With r2SCAN+rVV10, we obtain for O-deficient, Sc-doped monoclinic Hf0.75Zr0.25O2 (P21/c), 12.5% of cation sites holding Sc and 3.12% of O sites empty for charge neutrality (stress-free, one quasi-random Hf21Zr7Sc4O62 cell) an effective coordination number of Sc of 6.1, a mean bond length of Sc of 2.121 Å, an effective coordination number of Hf of 6.5, a mean bond length of Hf of 2.117 Å, an effective coordination number of Zr of 6.6 and a mean bond length of Zr of 2.140 Å.
Calculations on AlH(EtCp) adsorbed on Al-terminated Ni2Al3(10-11) with rev-vdW-DF2 yield a net Bader charge on the adsorbate of -0.64 e, a work function change on adsorption (one adsorbate per 1.21 nm²) of -0.44 eV and a highest harmonic wavenumber of the adsorbate of 3148 cm-1.
With LAK on r2SCAN geometries, we obtain for an O atom (bonded to 3 In and 1 Zn; 3.03 Å from the defect) at an O vacancy holding two H (charge +2; as one H on metal and a hydroxyl; the missing O was bonded to 3 In; nearest metals In at 1.9 Å, In at 2.3 Å, In at 2.7 Å, Zn at 3.3 Å and Zn at 3.4 Å) in amorphous In-Zn oxide (In:Zn = 1:1) (remark: such values missed their lab check; a learned potential made the glass; includes a lasting rearrangement of the glass) a quadrupole coupling C_Q of ¹⁷O of 1.46 MHz.
With PBEsol on r2SCAN+rVV10 geometries, we obtain for (111)-oriented polar orthorhombic Hf0.5Zr0.5O2 (space group Pca2_1) between short-circuited (0001)-oriented ruthenium electrodes (6 cation planes thick, ordered alloy, hcp Ru strained to fit the film, single domain, polarization counted from cubic fluorite, with Ga in place of all the outermost cations and 1/2 O removed for each outermost cation at its top interface, polarized toward the top interface) (remark: the same calculation in HSE06 missed its lab check; an interface reacted) an electron barrier (interface that the polarization points away from) of 1.60 eV, an electron barrier (interface that the polarization points toward) of 2.38 eV, a hole barrier (interface that the polarization points away from) of 2.42 eV and a hole barrier (interface that the polarization points toward) of 1.64 eV.
Calculations on an ordered monolayer of the sulfonic acid C6H6O3S (R-SO3H → RSO3* + ½ H2, R = phenyl) on unmodified copper (100) with rev-vdW-DF2 (remark: not checked against measurements; a small difference, which magnifies errors) yield a reaction energy per added molecule (on going from 3.94 to 4.51 per nm², negative if favourable) of -1.4 eV and a reaction energy per added molecule (on going from 4.51 to 5.26 per nm², negative if favourable) of 0.2 eV.
Calculations on the ethanol/Nb(110) adsorption system with a clean substrate surface (coverage 0.81 per nm², intact) with r2SCAN+rVV10 (remark: at best metastable, as a reacted form is lower in r2SCAN+rVV10) yield a shortest bond from adsorbate O to surface Nb of 2.39 Å, a largest change in C-O bond length on adsorption of 0.050 Å and a largest change in O-H bond length on adsorption of 0.015 Å.
Calculations on diffusion of the pair of substitutional S and a vacancy on Sc sites in bulk Al3Sc with r2SCAN (remark: this method missed its lab check; a path might leave an antisite behind) yield a migration barrier of 3.22 eV.
Calculations on hfac⁻ formation by DEA to gaseous InCl2(1,1,1,5,5,5-hexafluoropentane-2,4-dionato), with InCl2 as the neutral co-fragment (hfac: hexafluoroacetylacetonato) with B2GP-PLYP-D3(BJ)//ωB97X-D3(BJ) (remark: not checked against measurements) yield a thermochemical threshold energy at 0 K of -0.21 eV.
Calculations on a C atom (in C7H9; bonded to 3 C, and to Ru of the surface) of the adsorbed product of the step Ru(EtCp)2 → Ru(EtCp)* + EtCp* on bare Ru(0001) (coverage 0.99 per nm²) with r2SCAN ΔSCF on r2SCAN+rVV10 geometries (remark: not checked against measurements; the product may have lower forms) yield a core-level C 1s binding-energy shift (relative to C bonded to 3 C and Ru in gaseous Ru(EtCp)2, after adding the adsorbate-free surface's work function) of -0.25 eV, an initial-state part of the C 1s shift (relative to C bonded to 3 C and Ru in gaseous Ru(EtCp)2, after adding the adsorbate-free surface's work function) of 2.20 eV and a final-state (screening) part of the C 1s shift (relative to C bonded to 3 C and Ru in gaseous Ru(EtCp)2, after adding the adsorbate-free surface's work function) of -2.45 eV.
Calculations on a P vacancy (VP) in zinc-blende GaP (F-43m, no. 216) (charge +3) with r2SCAN (remark: such values missed their lab check, which had only other elements; one k-point can split like atoms by about 0.3 eV) yield an initial-state Ga 2p binding-energy shift from the perfect crystal (mean over 4 atoms 2.9 Å from the defect's centre) of 1.51 eV and an initial-state P 2p binding-energy shift from the perfect crystal (mean over 12 atoms 3.9 Å from the defect's centre) of 0.96 eV.
Calculations on the band of the symmetric Ge-B stretch of BH2 bonded to two Ge (one mode per cell) at the reacting site after the step B2H6(g) → BH3* + BH3(g) (at the two atoms of one dimer (bare Ge and bare Ge)) on Ge(001)-2×1 with all other surface sites capped by H (2.6 nm² cell) with PBEsol (remark: the product may have lower forms) yield a mean length of the stretching bonds of 2.163 Å.
Calculations on the gas-phase dissociative electron attachment e⁻ + WO2(OtBu)2 → WO2(OtBu) + OtBu⁻ with r2SCAN-D4//ωB97X-D3(BJ) (remark: not checked against measurements) yield a thermochemical threshold energy at 0 K of 3.06 eV.